First-principles data

monoclinic ZrO2 (P21/c), Mg on Zr's site next to Ti on Zr's site, charge -1, spin 1/2, about C1 symmetry, nucleus: Zr with 7 O at 2.06 to 2.26 Å, 2.26 Å from the atom with the most spin; hybrid DFT (HSE06) (remark: this charge is never the stable one; the isotropic part lacks core polarization); ⁹¹Zr anisotropic hyperfine coupling constant b (A∥ = a + 2b) 0.41 MHz